{"compound": "Y2ScRu2", "space_group": "Immm, #71", "method": "r²SCAN", "interband contribution to ε2 at 0.5 eV": 53, "interband contribution to ε2 at 0.75 eV": 43, "interband contribution to ε2 at 1 eV": 37, "interband contribution to ε2 at 1.25 eV": 26, "interband contribution to ε2 at 1.5 eV": 25, "interband contribution to ε2 at 2 eV": 21}
{"compound": "Hf3Zn3N", "space_group": "Fd-3m, #227", "method": "r²SCAN", "interband contribution to ε2 at 0.5 eV": 46, "interband contribution to ε2 at 0.75 eV": 53, "interband contribution to ε2 at 1 eV": 38, "interband contribution to ε2 at 1.25 eV": 29, "interband contribution to ε2 at 1.5 eV": 20, "interband contribution to ε2 at 2 eV": 19}
{"compound": "C15 HfNi2", "space_group": "Fd-3m", "method": "r²SCAN", "interband contribution to ε2 at 0.5 eV": 61, "interband contribution to ε2 at 0.75 eV": 44, "interband contribution to ε2 at 1 eV": 47, "interband contribution to ε2 at 1.25 eV": 51, "interband contribution to ε2 at 1.5 eV": 62, "interband contribution to ε2 at 2 eV": 28}
{"compound": "CaPt3Al5", "space_group": "Cmcm", "method": "r²SCAN", "interband contribution to ε2 at 0.5 eV": 71, "interband contribution to ε2 at 0.75 eV": 48, "interband contribution to ε2 at 1 eV": 31, "interband contribution to ε2 at 1.25 eV": 29, "interband contribution to ε2 at 1.5 eV": 25, "interband contribution to ε2 at 2 eV": 12}